We ran rVV10 on 3R-NbS2 (space group R3m) and found that its softest optical mode frequency at q = 0 (negative if unstable) is 202.7 cm⁻¹.